Relaxed structures from a DFT study of a neutral Sb atom on Si's site in H-covered Si(001)-2×1, strained by +1.5% in its plane

They can include metastable forms, forms that only their symmetry keeps from distorting, and reference structures, such as a clean host or a free molecule. Many lattices were held, and may come from another functional. Learned potentials proposed many of the starting structures, and made any amorphous part.

A slab (48 H, 1 Sb and 223 Si atoms, net moment 1 μB), relaxed in r2SCAN+rVV10 with the first 64 atoms held:
272
Lattice="15.6054 0 0 0 15.6054 0 0 0 32.5" pbc="T T F"
H 1.144 1.951 6
H 2.758 1.951 6
H 5.045 1.951 6
H 6.659 1.951 6
H 8.946 1.951 6
H 10.56 1.951 6
H 12.848 1.951 6
H 14.462 1.951 6
H 1.144 5.852 6
H 2.758 5.852 6
H 5.045 5.852 6
H 6.659 5.852 6
H 8.946 5.852 6
H 10.56 5.852 6
H 12.848 5.852 6
H 14.462 5.852 6
H 1.144 9.753 6
H 2.758 9.753 6
H 5.045 9.753 6
H 6.659 9.753 6
H 8.946 9.753 6
H 10.56 9.753 6
H 12.848 9.753 6
H 14.462 9.753 6
H 1.144 13.655 6
H 2.758 13.655 6
H 5.045 13.655 6
H 6.659 13.655 6
H 8.946 13.655 6
H 10.56 13.655 6
H 12.848 13.655 6
H 14.462 13.655 6
Si 0 1.951 6.955
Si 3.901 1.951 6.955
Si 7.803 1.951 6.955
Si 11.704 1.951 6.955
Si 0 5.852 6.955
Si 3.901 5.852 6.955
Si 7.803 5.852 6.955
Si 11.704 5.852 6.955
Si 0 9.753 6.955
Si 3.901 9.753 6.955
Si 7.803 9.753 6.955
Si 11.704 9.753 6.955
Si 0 13.655 6.955
Si 3.901 13.655 6.955
Si 7.803 13.655 6.955
Si 11.704 13.655 6.955
Si 0 0 8.3
Si 3.901 0 8.3
Si 7.803 0 8.3
Si 11.704 0 8.3
Si 0 3.901 8.3
Si 3.901 3.901 8.3
Si 7.803 3.901 8.3
Si 11.704 3.901 8.3
Si 0 7.803 8.3
Si 3.901 7.803 8.3
Si 7.803 7.803 8.3
Si 11.704 7.803 8.3
Si 0 11.704 8.3
Si 3.901 11.704 8.3
Si 7.803 11.704 8.3
Si 11.704 11.704 8.3
Si 1.951 0 9.638
Si 5.852 0 9.644
Si 9.753 0 9.638
Si 13.655 0 9.644
Si 1.951 3.902 9.638
Si 5.852 3.901 9.644
Si 9.753 3.902 9.638
Si 13.655 3.902 9.644
Si 1.951 7.803 9.638
Si 5.852 7.803 9.644
Si 9.753 7.803 9.638
Si 13.655 7.803 9.644
Si 1.951 11.704 9.638
Si 5.852 11.704 9.644
Si 9.753 11.703 9.638
Si 13.655 11.704 9.644
Si 1.951 1.951 10.977
Si 5.852 1.951 10.989
Si 9.753 1.951 10.976
Si 13.654 1.951 10.989
Si 1.951 5.853 10.976
Si 5.852 5.852 10.989
Si 9.753 5.852 10.977
Si 13.654 5.852 10.989
Si 1.95 9.753 10.976
Si 5.852 9.753 10.989
Si 9.753 9.753 10.977
Si 13.654 9.753 10.989
Si 1.951 13.655 10.977
Si 5.852 13.654 10.989
Si 9.753 13.654 10.976
Si 13.654 13.654 10.989
Si 0.007 1.952 12.323
Si 3.894 1.952 12.323
Si 7.81 1.951 12.323
Si 11.696 1.951 12.323
Si 0.007 5.853 12.323
Si 3.894 5.853 12.323
Si 7.81 5.852 12.323
Si 11.696 5.852 12.323
Si 0.007 9.753 12.323
Si 3.894 9.753 12.323
Si 7.81 9.753 12.323
Si 11.696 9.753 12.323
Si 0.007 13.654 12.323
Si 3.894 13.655 12.323
Si 7.81 13.654 12.323
Si 11.696 13.655 12.323
Si 0.01 0 13.661
Si 3.892 0.001 13.663
Si 7.814 0 13.663
Si 11.693 0 13.663
Si 0.01 3.903 13.664
Si 3.891 3.902 13.663
Si 7.813 3.902 13.664
Si 11.693 3.902 13.664
Si 0.01 7.803 13.663
Si 3.891 7.803 13.664
Si 7.813 7.803 13.664
Si 11.693 7.803 13.664
Si 0.01 11.702 13.663
Si 3.891 11.704 13.663
Si 7.813 11.703 13.664
Si 11.693 11.704 13.664
Si 1.95 0 15.021
Si 5.853 0 14.979
Si 9.754 0 15.025
Si 13.655 0 14.978
Si 1.95 3.902 15.025
Si 5.852 3.902 14.98
Si 9.753 3.902 15.027
Si 13.654 3.903 14.98
Si 1.95 7.803 15.024
Si 5.852 7.803 14.98
Si 9.753 7.803 15.027
Si 13.654 7.803 14.98
Si 1.95 11.703 15.024
Si 5.852 11.704 14.98
Si 9.753 11.704 15.026
Si 13.654 11.703 14.98
Si 5.852 1.951 16.31
Si 13.656 1.951 16.308
Si 5.852 5.852 16.311
Si 13.654 5.853 16.312
Si 5.851 9.753 16.311
Si 13.654 9.752 16.311
Si 5.852 13.655 16.31
Si 13.656 13.654 16.307
Si 1.949 1.95 16.371
Si 9.754 1.951 16.376
Si 1.95 5.853 16.375
Si 9.754 5.852 16.378
Si 1.95 9.752 16.375
Si 9.754 9.753 16.378
Si 1.95 13.656 16.371
Si 9.754 13.655 16.375
Si 3.935 1.947 17.674
Si 11.742 1.949 17.677
Si 15.57 1.949 17.677
Si 7.767 1.95 17.68
Si 3.937 5.852 17.68
Si 7.767 5.851 17.681
Si 11.74 5.852 17.684
Si 15.569 5.852 17.68
Si 3.937 9.754 17.68
Si 7.766 9.756 17.681
Si 11.74 9.753 17.683
Si 15.569 9.753 17.68
Si 3.935 13.659 17.674
Si 7.767 13.656 17.68
Si 11.742 13.656 17.677
Si 15.571 13.656 17.676
Si 3.949 0 19.017
Si 7.753 0.001 19.02
Si 11.759 0 19.016
Si 15.557 0 19.018
Si 3.943 3.897 19.012
Si 7.754 3.901 19.02
Si 11.76 3.898 19.017
Si 15.559 3.899 19.016
Si 3.946 7.803 19.021
Si 7.751 7.803 19.019
Si 11.753 7.803 19.026
Si 15.556 7.803 19.021
Si 3.943 11.709 19.012
Si 7.754 11.705 19.02
Si 11.76 11.707 19.017
Si 15.559 11.706 19.016
Si 9.758 0 20.242
Si 9.759 3.886 20.247
Si 9.759 11.72 20.247
Si 1.951 0 20.251
Si 1.95 3.897 20.252
Si 1.949 7.803 20.256
Si 9.747 7.803 20.256
Si 1.949 11.709 20.252
Si 5.845 3.883 20.447
Si 5.845 11.722 20.447
Si 5.849 0.001 20.456
Si 13.657 0 20.458
Si 13.661 3.89 20.454
Si 5.852 7.803 20.457
Si 13.654 7.803 20.463
Si 13.661 11.715 20.454
Si 1.951 1.948 21.549
Si 9.76 1.941 21.543
Si 1.946 5.849 21.546
Si 9.772 5.842 21.532
Si 1.946 9.757 21.546
Si 9.771 9.764 21.533
Si 1.951 13.658 21.55
Si 9.76 13.665 21.542
Si 5.845 1.944 21.841
Si 13.662 1.946 21.84
Si 5.807 5.837 21.816
Si 13.673 5.841 21.828
Si 5.807 9.769 21.816
Si 13.673 9.765 21.828
Si 5.845 13.662 21.841
Si 13.662 13.659 21.84
Si 0.126 1.947 23.047
Si 3.775 1.946 23.048
Si 7.927 1.916 23.027
Si 11.587 1.937 23.036
Si 7.897 5.67 22.958
Si 0.128 5.846 23.05
Si 11.599 5.809 23.03
Si 0.128 9.759 23.05
Si 11.599 9.797 23.031
Si 7.896 9.937 22.958
Si 0.127 13.659 23.047
Si 3.775 13.66 23.048
Si 7.927 13.691 23.026
Si 11.587 13.669 23.035
Si 3.762 5.845 23.055
Si 3.762 9.761 23.054
Si 0.745 0 24.245
Si 3.155 0 24.246
Si 8.558 0.001 24.24
Si 10.964 0 24.239
Si 8.561 3.825 24.244
Si 0.743 3.895 24.244
Si 3.153 3.893 24.246
Si 10.966 3.875 24.239
Si 0.741 7.803 24.238
Si 3.153 7.803 24.241
Si 11.169 7.803 24.216
Si 0.744 11.711 24.244
Si 3.153 11.713 24.246
Si 10.966 11.732 24.239
Si 8.561 11.782 24.244
Sb 8.54 7.803 24.278
H 0.228 0 25.646
H 3.673 0.001 25.647
H 8.027 0 25.636
H 11.485 0 25.638
H 0.227 3.899 25.645
H 3.671 3.899 25.647
H 8.009 3.889 25.63
H 11.479 3.893 25.641
H 0.23 7.803 25.642
H 3.67 7.803 25.643
H 11.598 7.803 25.645
H 0.227 11.707 25.645
H 3.672 11.707 25.647
H 8.009 11.718 25.63
H 11.479 11.713 25.641
H 7.981 7.802 25.89

A slab (48 H, 1 Sb and 223 Si atoms, net moment 1 μB), relaxed in r2SCAN+rVV10 with the first 64 atoms held:
272
Lattice="15.6054 0 0 0 15.6054 0 0 0 32.5" pbc="T T F"
H 1.144 1.951 6
H 2.758 1.951 6
H 5.045 1.951 6
H 6.659 1.951 6
H 8.946 1.951 6
H 10.56 1.951 6
H 12.848 1.951 6
H 14.462 1.951 6
H 1.144 5.852 6
H 2.758 5.852 6
H 5.045 5.852 6
H 6.659 5.852 6
H 8.946 5.852 6
H 10.56 5.852 6
H 12.848 5.852 6
H 14.462 5.852 6
H 1.144 9.753 6
H 2.758 9.753 6
H 5.045 9.753 6
H 6.659 9.753 6
H 8.946 9.753 6
H 10.56 9.753 6
H 12.848 9.753 6
H 14.462 9.753 6
H 1.144 13.655 6
H 2.758 13.655 6
H 5.045 13.655 6
H 6.659 13.655 6
H 8.946 13.655 6
H 10.56 13.655 6
H 12.848 13.655 6
H 14.462 13.655 6
Si 0 1.951 6.955
Si 3.901 1.951 6.955
Si 7.803 1.951 6.955
Si 11.704 1.951 6.955
Si 0 5.852 6.955
Si 3.901 5.852 6.955
Si 7.803 5.852 6.955
Si 11.704 5.852 6.955
Si 0 9.753 6.955
Si 3.901 9.753 6.955
Si 7.803 9.753 6.955
Si 11.704 9.753 6.955
Si 0 13.655 6.955
Si 3.901 13.655 6.955
Si 7.803 13.655 6.955
Si 11.704 13.655 6.955
Si 0 0 8.3
Si 3.901 0 8.3
Si 7.803 0 8.3
Si 11.704 0 8.3
Si 0 3.901 8.3
Si 3.901 3.901 8.3
Si 7.803 3.901 8.3
Si 11.704 3.901 8.3
Si 0 7.803 8.3
Si 3.901 7.803 8.3
Si 7.803 7.803 8.3
Si 11.704 7.803 8.3
Si 0 11.704 8.3
Si 3.901 11.704 8.3
Si 7.803 11.704 8.3
Si 11.704 11.704 8.3
Si 1.951 0.001 9.638
Si 5.852 0 9.644
Si 9.753 0 9.638
Si 13.654 0 9.644
Si 1.951 3.902 9.638
Si 5.852 3.901 9.644
Si 9.753 3.901 9.638
Si 13.655 3.901 9.644
Si 1.951 7.803 9.638
Si 5.852 7.802 9.644
Si 9.753 7.802 9.638
Si 13.655 7.803 9.644
Si 1.951 11.705 9.638
Si 5.852 11.704 9.644
Si 9.753 11.703 9.638
Si 13.654 11.704 9.644
Si 1.951 1.951 10.977
Si 5.853 1.951 10.988
Si 9.754 1.95 10.977
Si 13.655 1.951 10.989
Si 1.951 5.852 10.976
Si 5.852 5.852 10.988
Si 9.753 5.852 10.977
Si 13.654 5.852 10.989
Si 1.951 9.754 10.977
Si 5.853 9.753 10.988
Si 9.754 9.753 10.977
Si 13.655 9.753 10.989
Si 1.951 13.655 10.977
Si 5.853 13.655 10.988
Si 9.753 13.654 10.977
Si 13.653 13.655 10.988
Si 0.008 1.95 12.323
Si 3.895 1.951 12.323
Si 7.81 1.95 12.324
Si 11.696 1.951 12.324
Si 0.007 5.851 12.322
Si 3.894 5.852 12.323
Si 7.81 5.851 12.323
Si 11.696 5.852 12.324
Si 0.007 9.753 12.323
Si 3.895 9.754 12.323
Si 7.81 9.752 12.324
Si 11.697 9.753 12.324
Si 0.006 13.654 12.321
Si 3.895 13.655 12.323
Si 7.81 13.654 12.323
Si 11.696 13.654 12.324
Si 0.01 -0.001 13.662
Si 3.893 0.001 13.664
Si 7.814 -0.001 13.664
Si 11.693 0 13.665
Si 0.01 3.901 13.664
Si 3.891 3.902 13.664
Si 7.813 3.901 13.665
Si 11.693 3.901 13.665
Si 0.01 7.801 13.663
Si 3.891 7.803 13.663
Si 7.813 7.801 13.665
Si 11.694 7.802 13.664
Si 0.009 11.704 13.662
Si 3.893 11.704 13.664
Si 7.813 11.703 13.664
Si 11.693 11.703 13.664
Si 5.854 0 14.982
Si 9.753 0 15.027
Si 13.655 -0.001 14.979
Si 1.95 3.901 15.025
Si 5.852 3.901 14.981
Si 9.753 3.901 15.027
Si 13.655 3.901 14.981
Si 1.95 7.802 15.024
Si 5.852 7.802 14.981
Si 9.753 7.802 15.027
Si 13.655 7.801 14.98
Si 1.95 11.706 15.021
Si 5.853 11.704 14.981
Si 9.752 11.703 15.027
Si 13.654 11.703 14.979
Si 1.95 15.603 15.021
Si 13.654 1.95 16.309
Si 5.852 1.951 16.313
Si 5.851 5.852 16.312
Si 13.654 5.851 16.312
Si 5.852 9.752 16.312
Si 13.654 9.752 16.308
Si 5.855 13.654 16.312
Si 13.658 13.653 16.308
Si 1.946 1.947 16.37
Si 9.753 1.951 16.378
Si 1.948 5.852 16.374
Si 9.754 5.852 16.378
Si 1.946 9.755 16.369
Si 9.753 9.752 16.377
Si 1.956 13.654 16.373
Si 9.754 13.654 16.377
Si 3.93 1.941 17.673
Si 7.768 1.95 17.686
Si 11.74 1.948 17.681
Si 15.568 1.947 17.679
Si 3.935 5.851 17.68
Si 7.765 5.852 17.682
Si 11.74 5.851 17.684
Si 15.569 5.851 17.682
Si 3.93 9.763 17.672
Si 7.768 9.753 17.686
Si 11.74 9.753 17.68
Si 15.568 9.754 17.678
Si 3.942 13.653 17.682
Si 7.768 13.654 17.684
Si 11.743 13.653 17.677
Si 15.575 13.654 17.674
Si 7.758 -0.001 19.025
Si 3.93 3.891 19.007
Si 7.754 3.905 19.024
Si 11.757 3.899 19.022
Si 15.551 3.898 19.018
Si 3.929 7.812 19.008
Si 7.753 7.798 19.024
Si 11.756 7.803 19.021
Si 15.55 7.804 19.018
Si 3.954 11.704 19.022
Si 7.758 11.703 19.025
Si 11.762 11.705 19.016
Si 15.563 11.706 19.015
Si 3.953 15.603 19.023
Si 11.761 15.601 19.017
Si 15.562 15.601 19.015
Si 9.764 11.709 20.249
Si 9.764 15.598 20.249
Si 1.94 3.892 20.254
Si 9.756 3.88 20.259
Si 1.939 7.809 20.254
Si 9.755 7.821 20.259
Si 1.955 11.705 20.253
Si 1.953 15.6 20.253
Si 5.835 3.869 20.439
Si 5.835 7.832 20.44
Si 13.654 3.898 20.465
Si 13.654 7.804 20.465
Si 5.856 11.707 20.464
Si 13.665 11.711 20.452
Si 5.856 15.6 20.464
Si 13.665 15.595 20.453
Si 9.774 1.935 21.55
Si 1.908 5.85 21.537
Si 9.853 5.851 21.516
Si 9.774 9.767 21.55
Si 9.767 13.653 21.545
Si 1.951 1.943 21.551
Si 1.951 9.757 21.551
Si 1.956 13.652 21.552
Si 5.666 5.85 21.734
Si 13.672 1.936 21.83
Si 13.66 5.851 21.843
Si 13.672 9.765 21.83
Si 5.854 13.653 21.846
Si 13.667 13.653 21.838
Si 5.847 1.943 21.855
Si 5.846 9.759 21.855
Si 0.127 1.94 23.047
Si 7.942 1.888 23.033
Si 11.608 1.921 23.033
Si 0.127 9.76 23.048
Si 7.942 9.813 23.033
Si 11.608 9.781 23.034
Si 0.129 13.653 23.048
Si 7.936 13.653 23.031
Si 11.595 13.653 23.037
Si 3.772 1.943 23.053
Si 3.702 5.85 23.055
Si 0.109 5.85 23.059
Si 11.607 5.851 23.08
Si 3.772 9.757 23.054
Si 3.782 13.652 23.05
Sb 7.861 5.851 23.172
Si 0.73 3.892 24.244
Si 3.139 3.888 24.247
Si 0.73 7.808 24.244
Si 3.139 7.812 24.247
Si 0.747 11.706 24.247
Si 3.157 11.707 24.249
Si 8.568 11.735 24.238
Si 10.974 11.715 24.238
Si 0.747 15.6 24.246
Si 3.157 15.599 24.248
Si 8.568 15.572 24.237
Si 10.975 15.592 24.237
Si 11.048 3.857 24.251
Si 11.047 7.844 24.251
Si 8.665 3.681 24.356
Si 8.664 8.02 24.356
H 0.215 3.89 25.645
H 3.664 3.913 25.644
H 11.585 3.864 25.643
H 0.215 7.81 25.646
H 3.665 7.787 25.645
H 11.584 7.838 25.644
H 0.23 11.704 25.648
H 3.675 11.702 25.65
H 8.038 11.713 25.634
H 11.493 11.708 25.638
H 0.23 15.603 25.647
H 3.675 15.604 25.649
H 8.039 15.593 25.633
H 11.493 15.599 25.638
H 8.129 3.738 25.746
H 8.127 7.963 25.745

A slab (48 H, 1 Sb and 223 Si atoms, net moment 1 μB), relaxed in r2SCAN+rVV10 with the first 64 atoms held:
272
Lattice="15.6054 0 0 0 15.6054 0 0 0 32.5" pbc="T T F"
H 1.144 1.951 6
H 2.758 1.951 6
H 5.045 1.951 6
H 6.659 1.951 6
H 8.946 1.951 6
H 10.56 1.951 6
H 12.848 1.951 6
H 14.462 1.951 6
H 1.144 5.852 6
H 2.758 5.852 6
H 5.045 5.852 6
H 6.659 5.852 6
H 8.946 5.852 6
H 10.56 5.852 6
H 12.848 5.852 6
H 14.462 5.852 6
H 1.144 9.753 6
H 2.758 9.753 6
H 5.045 9.753 6
H 6.659 9.753 6
H 8.946 9.753 6
H 10.56 9.753 6
H 12.848 9.753 6
H 14.462 9.753 6
H 1.144 13.655 6
H 2.758 13.655 6
H 5.045 13.655 6
H 6.659 13.655 6
H 8.946 13.655 6
H 10.56 13.655 6
H 12.848 13.655 6
H 14.462 13.655 6
Si 0 1.951 6.955
Si 3.901 1.951 6.955
Si 7.803 1.951 6.955
Si 11.704 1.951 6.955
Si 0 5.852 6.955
Si 3.901 5.852 6.955
Si 7.803 5.852 6.955
Si 11.704 5.852 6.955
Si 0 9.753 6.955
Si 3.901 9.753 6.955
Si 7.803 9.753 6.955
Si 11.704 9.753 6.955
Si 0 13.655 6.955
Si 3.901 13.655 6.955
Si 7.803 13.655 6.955
Si 11.704 13.655 6.955
Si 0 0 8.3
Si 3.901 0 8.3
Si 7.803 0 8.3
Si 11.704 0 8.3
Si 0 3.901 8.3
Si 3.901 3.901 8.3
Si 7.803 3.901 8.3
Si 11.704 3.901 8.3
Si 0 7.803 8.3
Si 3.901 7.803 8.3
Si 7.803 7.803 8.3
Si 11.704 7.803 8.3
Si 0 11.704 8.3
Si 3.901 11.704 8.3
Si 7.803 11.704 8.3
Si 11.704 11.704 8.3
Si 1.951 0.001 9.638
Si 5.852 0 9.644
Si 9.753 -0.001 9.638
Si 13.655 0.001 9.644
Si 1.951 3.902 9.638
Si 5.852 3.901 9.644
Si 9.753 3.901 9.638
Si 13.655 3.902 9.644
Si 1.951 7.803 9.638
Si 5.852 7.802 9.644
Si 9.753 7.802 9.638
Si 13.655 7.802 9.644
Si 1.951 11.705 9.638
Si 5.852 11.704 9.644
Si 9.753 11.703 9.638
Si 13.655 11.704 9.644
Si 1.951 1.951 10.977
Si 5.852 1.951 10.988
Si 9.754 1.95 10.977
Si 13.655 1.951 10.989
Si 1.951 5.852 10.977
Si 5.852 5.852 10.989
Si 9.754 5.851 10.977
Si 13.655 5.852 10.989
Si 1.95 9.754 10.976
Si 5.852 9.753 10.988
Si 9.753 9.753 10.976
Si 13.655 9.753 10.989
Si 1.951 13.655 10.976
Si 5.852 13.655 10.988
Si 9.753 13.654 10.977
Si 13.654 13.655 10.986
Si 7.81 1.95 12.323
Si 0.007 1.951 12.323
Si 3.894 1.951 12.323
Si 11.697 1.951 12.324
Si 0.007 5.852 12.323
Si 3.894 5.852 12.323
Si 7.81 5.851 12.323
Si 11.697 5.852 12.323
Si 0.007 9.753 12.323
Si 3.894 9.754 12.322
Si 7.81 9.753 12.323
Si 11.697 9.753 12.323
Si 0.006 13.655 12.32
Si 3.894 13.655 12.323
Si 7.809 13.654 12.323
Si 11.698 13.655 12.321
Si 0.008 -0.001 13.661
Si 3.891 0 13.663
Si 7.813 -0.001 13.663
Si 11.695 -0.001 13.662
Si 0.011 3.902 13.664
Si 3.891 3.902 13.664
Si 7.814 3.901 13.664
Si 11.695 3.902 13.664
Si 0.01 7.802 13.664
Si 3.89 7.803 13.663
Si 7.814 7.802 13.663
Si 11.694 7.802 13.664
Si 0.008 11.705 13.661
Si 3.891 11.704 13.663
Si 7.813 11.704 13.663
Si 11.695 11.705 13.661
Si 5.852 -0.001 14.98
Si 13.655 0 14.98
Si 1.951 3.9 15.026
Si 5.853 3.9 14.979
Si 9.754 3.9 15.025
Si 13.656 3.902 14.981
Si 1.951 7.804 15.025
Si 5.852 7.803 14.978
Si 9.754 7.803 15.025
Si 13.655 7.802 14.98
Si 1.948 11.708 15.02
Si 5.852 11.704 14.98
Si 9.756 11.708 15.02
Si 13.655 11.704 14.979
Si 1.948 15.602 15.02
Si 9.756 15.601 15.021
Si 5.852 1.951 16.31
Si 13.655 1.951 16.31
Si 5.852 5.852 16.308
Si 13.655 5.852 16.311
Si 5.852 9.753 16.31
Si 13.655 9.753 16.31
Si 5.852 13.655 16.312
Si 13.655 13.654 16.308
Si 1.942 1.945 16.369
Si 9.763 1.945 16.369
Si 1.948 5.852 16.376
Si 9.757 5.852 16.376
Si 1.942 9.759 16.368
Si 9.762 9.759 16.369
Si 1.952 13.655 16.374
Si 9.753 13.654 16.374
Si 3.929 1.936 17.668
Si 7.775 1.937 17.668
Si 11.743 1.949 17.68
Si 15.568 1.949 17.681
Si 3.938 5.852 17.677
Si 7.768 5.852 17.676
Si 11.74 5.852 17.682
Si 15.57 5.852 17.682
Si 3.929 9.767 17.668
Si 7.775 9.768 17.668
Si 11.742 9.754 17.68
Si 15.567 9.755 17.68
Si 3.937 13.655 17.682
Si 7.768 13.655 17.682
Si 11.738 13.655 17.676
Si 15.572 13.654 17.676
Si 3.919 3.888 18.999
Si 7.786 3.888 18.999
Si 11.758 3.9 19.02
Si 15.552 3.9 19.02
Si 3.92 7.816 18.999
Si 7.786 7.816 18.999
Si 11.758 7.803 19.02
Si 15.553 7.803 19.02
Si 3.948 11.706 19.025
Si 7.756 11.706 19.025
Si 11.754 11.706 19.017
Si 15.555 11.706 19.017
Si 3.949 15.603 19.026
Si 7.757 15.604 19.025
Si 11.755 15.603 19.017
Si 15.557 15.602 19.017
Si 1.94 3.893 20.265
Si 9.765 3.893 20.264
Si 1.941 7.81 20.265
Si 9.766 7.811 20.265
Si 1.947 11.707 20.253
Si 9.757 11.708 20.253
Si 1.948 15.6 20.254
Si 9.759 15.601 20.254
Si 5.853 3.737 20.365
Si 5.853 7.966 20.365
Si 13.655 3.896 20.463
Si 13.655 7.807 20.462
Si 5.852 11.719 20.464
Si 13.655 11.709 20.452
Si 5.853 15.59 20.465
Si 13.655 15.598 20.452
Si 1.899 5.851 21.547
Si 9.806 5.852 21.546
Si 1.941 1.941 21.555
Si 9.765 1.942 21.555
Si 1.941 9.761 21.555
Si 9.765 9.762 21.555
Si 1.949 13.653 21.55
Si 9.757 13.655 21.55
Si 13.656 1.937 21.829
Si 13.656 5.852 21.838
Si 13.655 9.765 21.83
Si 13.656 13.654 21.838
Si 5.853 1.908 21.873
Sb 5.853 5.851 21.892
Si 5.853 9.795 21.873
Si 5.853 13.654 21.851
Si 0.109 1.933 23.043
Si 11.597 1.933 23.043
Si 0.108 9.771 23.043
Si 11.597 9.77 23.043
Si 0.121 13.654 23.042
Si 3.774 13.653 23.046
Si 7.932 13.654 23.046
Si 11.584 13.655 23.042
Si 3.762 1.941 23.056
Si 7.944 1.942 23.056
Si 0.097 5.852 23.063
Si 11.608 5.852 23.062
Si 3.762 9.761 23.057
Si 7.944 9.762 23.056
Si 3.585 5.851 23.174
Si 8.121 5.851 23.174
Si 0.687 3.882 24.25
Si 11.018 3.882 24.25
Si 11.018 7.821 24.25
Si 0.737 11.712 24.243
Si 3.147 11.713 24.247
Si 8.559 11.714 24.248
Si 10.968 11.712 24.243
Si 0.738 15.597 24.243
Si 3.147 15.594 24.247
Si 8.558 15.595 24.247
Si 10.969 15.597 24.243
Si 3.093 3.846 24.3
Si 8.613 3.848 24.301
Si 0.688 7.822 24.25
Si 3.092 7.855 24.3
Si 8.613 7.856 24.3
H 0.154 3.883 25.645
H 11.551 3.884 25.644
H 0.155 7.82 25.645
H 11.551 7.82 25.644
H 0.219 11.709 25.644
H 3.665 11.707 25.648
H 8.04 11.708 25.648
H 11.486 11.71 25.644
H 0.22 15.599 25.643
H 3.666 15.6 25.647
H 8.04 15.6 25.647
H 11.487 15.599 25.643
H 3.609 3.855 25.7
H 8.096 3.856 25.7
H 3.61 7.847 25.7
H 8.096 7.847 25.7
